DFT (PBEsol) run on TiSn4C5 (P3m1) finished: E_f = 0.60 eV/atom
r2SCAN meta-GGA run on MgCdY6In4 (P4/mmm) finished: lowest zone-center optical phonon frequency (negative if imaginary) = 41.04 cm-1
r2SCAN meta-GGA run on Cu4N (Pm-3m), cell parameters taken from Co4N (remark: doubtful: two programs disagree under PBEsol) finished: elastic constant C11 = 433.4 GPa
HSE06 hybrid DFT run on ordered In0.5Ga0.5Bi (Pmm2) finished: calculated bandgap energy = 0.00 eV